Simulation summary

At the optB88-vdW//rev-vdW-DF2 level, bromine-assisted abstraction HCOOH* + Br* → HCOO* + HBr* on Mo(321) precovered with 6.3 Br per nm² (1.11 nm² cell) (remark: the same calculation in rev-vdW-DF2 missed its lab check on clean surfaces' barriers; the layer rearranges into a higher form than its reference, and a lower one may exist; it binds differently on the clean surface) shows a ΔE<sub>a</sub>,app (covered − clean), with gas-phase reference states of 1.63 eV.